When the aqueous cleavage of the Si-C bond of Si(OH)3-CH=CH2 (a cluster model of a low-k film, as made or after a plasma) by OH⁻ (3 further explicit waters, etchant at 1 mol/L, associative path) is calculated with LC-ωPBE-D3(BJ)/SMD//B3LYP-D4 (remark: this method missed its lab check), the free energy of the pre-reaction complex with respect to the isolated reactants at 25 °C is -2.8 kJ mol⁻¹, the relative Gibbs energy of TS1 (Si-O formation, 25 °C, separated reactants taken as zero) is 55.4 kJ mol⁻¹, the Gibbs free energy change for forming the intermediate adduct from the separated reactants at 25 °C is 35.2 kJ mol⁻¹, the Gibbs energy of the Si–C cleavage/H-transfer transition state (TS2) at 25 °C measured from the reactants at infinite separation is 116.8 kJ mol⁻¹ and the G(product complex) − G(separated reactants) at 25 °C is -92.8 kJ mol⁻¹. We ran ωB97M-V/C-PCM//B3LYP-D4 on the aqueous cleavage of the Si-Si bond of Si(OSiH3)(SiH3)(OH)-SiH3 (a cluster model of silicon with oxygen) by water (3 further explicit waters, in pure water, associative path) (remark: this method missed its lab check; in ωB97M-V/SMD it lies below a neighboring minimum, so is no barrier from that side) and found that its G_rel of the 1st TS (Si–O formation with 2-fold H transfer, 25 °C, separated reactants as reference) is 89.1 kJ mol⁻¹ and its relative Gibbs energy of the third transition state (hydrogen transfer, 25 °C, separated reactants = 0) is 78.2 kJ mol⁻¹. We ran rev-vdW-DF2 on the surface reaction SiH₃OC(CH₃)(CHC(CH₃)(O))_ads → acac_ads + SiH₃_ads on Mo(110) (acac: acetylacetonate) (remark: this method missed its lab check; a lower, chelated state may have been missed; it probably has a faster way to split) and found that its activation energy (Ea) relative to the adsorbed reactant state is 0.20 eV. We ran a collision-limit estimate on CCSD(T)//PBE0-D3(BJ) with Lindemann falloff on the gas-phase reaction Al(CH2CHCH2)Cl2 → AlCl2 + CH2CHCH2 (remark: not checked against measurements; the program warned about an electronic state) and found that its log10 of the upper-bound rate coefficient in s⁻¹ (300 °C, 100 Pa N₂ buffer gas) is -6.9. When an O atom (bonded to 1 In, 1 Ga and 1 Zn; 3.04 Å from the defect) at an O vacancy holding one H (charge +1; as H on metal; the missing O was bonded to 1 In, 1 Ga and 2 Zn; nearest metals Ga at 1.9 Å, Zn at 2.1 Å, Zn at 2.5 Å, In at 2.6 Å and Ga at 3.5 Å) in non-crystalline InGaZnO₄ formed by cooling at 3 kelvin per picosecond is calculated with HSE06 on r²SCAN geometries (remark: such values missed their lab check; a learned potential made the glass), the ¹⁷O QCC (C_Q) is 5.74 MHz. We ran r²SCAN ΔSCF on a Ga atom (with a share of the trapped electrons; neighbours O at 1.84, 1.90 and 1.96 Å; nearest metal In at 2.68 Å; 4.01 Å from the defect) at interstitial H (charge -1; as a hydroxyl; nearest metals In at 2.5 Å, Ga at 2.5 Å, In at 2.6 Å, In at 2.6 Å and In at 2.9 Å) in amorphous In-Ga oxide (In:Ga = 2:1) (remark: not checked against measurements; a learned potential made the glass; it may ionize in a larger cell; metals trap two of the electrons, and in HSE06 such forms are almost never as stable as charge +1; includes a lasting rearrangement of the glass; without the cell's charged background, about 0.2 eV higher per unit of positive charge) and found that its Ga 2p XPS binding energy shift vs. the mean over Ga atoms in the defect-free film is -0.53 eV. When the reaction H(g) → H(surface) on H-passivated Si(111) slab, one H per top Si atom, with 1.7 H per square nanometre adsorbed on it (1.15 nm² cell) is calculated with HSE06//r²SCAN+rVV10 (remark: r2SCAN+rVV10 missed its lab check on metals; a rebuilt layer, which a real surface needn't reach), the cumulative average reaction energy up to this coverage, starting from zero is -1.96 eV. We ran rev-vdW-DF2 on Hf in place of one Si atom 0.4 Å below the Si-terminated TaSi2(10-12) surface and found that its perpendicular height of hafnium measured from the outermost atoms of the clean surface is 0.02 Å, its shift of Hf from its lattice site is 0.40 Å, its shortest d(Hf–Si) is 2.72 Å, its shortest d(Hf–Ta) is 2.83 Å, its partial charge on Hf from Bader analysis is 0.86 e and its largest atomic displacement in the host lattice is 0.26 Å. We ran rev-vdW-DF2 on W(CO)6 adsorbed on TiN(111), with a full layer of NH in the places of the next N (coverage 1.08 per nm², intact) (remark: not checked against measurements; an idealized termination) and found that its adsorption energy, defined as E(adsorbate/surface) − E(surface) − E(free adsorbate) is -0.38 eV. We ran HSE06 hybrid DFT on an interstitial F atom in a stack of amorphous SiO₂ between two Ru(0001) electrodes, with 1.1 excess O atoms per nm² (3.5 Å inside the electrode from interface 2, 10.5×10¹³ per cm²) (remark: one site in one model; run without spin; not checked against measurements) and found that its E_form (EF = electrode Fermi level, μ referenced to molecular F₂) is 2.92 eV. We ran r²SCAN+rVV10 on polar orthorhombic (Pca21) ZrO2 with Ga on 6.25% of the cation sites, Sc on 6.25% of the cation sites and compensating vacancies on 3.12% of the O sites (stress-free, one quasi-random Zr28Ga2Sc2O62 cell, single domain, axis 1 the long one and 3 along the polarization as counted from fluorite) (remark: not checked against measurements; the polar phase is strongly distorted; functionals disagree widely) and found that its piezoelectric constant e33 is -2.04 C/m². We ran ωB97M-V/SMD//B3LYP-D4 on the second intermediate in the aqueous cleavage of the Si-O bond of Si(OH)2F-OSiH3 (a cluster model of SiO2) by water (helped by H2SO4) (3 further explicit waters, etchant at 1 mol/L, its parts already together, associative path; at this point: adduct) and found that its Wiberg bond index (WBI) for the Si-O bond to the departing group is 0.51, its intrinsic atomic orbital partial charge on the central silicon atom is 1.92 e and its IAO charge q(O) of the leaving atom is -0.99 e. We ran RPBE on r²SCAN+rVV10 geometries on one Au atom on free-standing graphene with a divacancy whose 4 rim atoms are replaced by O (remark: the same calculation in r2SCAN+rVV10 missed its lab check) and found that its binding energy at the global-minimum site with respect to the free atom, positive if bound is 0.46 eV, its saddle-point energy for passing through, measured from the free-atom limit is 1.63 eV, its energy at the global minimum site vs. adatom on the pristine sheet is -0.67 eV and its transition-state energy for passing through the sheet, relative to an adatom on the pristine sheet is 1.42 eV. We ran rev-vdW-DF2//r²SCAN+rVV10 on the ligand transfer F* + SiCl2(CH3)2 → Cl* + SiFCl(CH3)2, which hands Cl to a top Sn atom (originally bonded to 6 F) on SnF4(001) (1.65 nm² cell) (remark: r2SCAN+rVV10 missed its lab check on barriers; a higher saddle may lie on the way) and found that its activation barrier relative to the adsorbed state is 0.90 eV, its relative energy of the transition state, with the separated reactants as zero is 0.36 eV, its backward barrier from the adsorbed product state is 1.47 eV and its max_(i<j) (Ej − Ei) along the reaction path, including desorption is 0.90 eV. We ran r2SCAN meta-GGA on an O atom (bonded to 1 In and 3 Zn; 3.15 Å from the defect) at an O vacancy holding two H (charge 0; as two H on metals; the missing O was bonded to 1 In and 3 Zn; nearest metals Zn at 2.1 Å, Zn at 2.1 Å, Zn at 2.3 Å, In at 2.3 Å and Zn at 3.2 Å) in In-Zn-O in the amorphous phase (In:Zn at. ratio 1:3) (remark: not checked against measurements; a learned potential made the glass; with the core hole its sign may differ) and found that its O 1s XPS binding energy shift (initial-state approximation) referenced to the mean of all O sites in the defect-free film is 0.07 eV and its O 1s BE shift (initial state only, same atom, defective minus pristine) is 0.03 eV. When F_O-V_Al in θ-aluminum oxide (in its lowest form at each charge) is calculated with r2SCAN meta-GGA (remark: the supercell may bias an open shell's anisotropy; not checked against measurements), the lowest eigenvalue of the elastic dipole tensor in charge state 0 (positive for lattice expansion) is -12.0 eV, the middle principal value of the elastic dipole tensor Pij at q = 0 (positive = expands the crystal) is -0.3 eV and the maximum eigenvalue of the elastic dipole tensor Pij for q = 0 (positive = expansive) is 3.7 eV.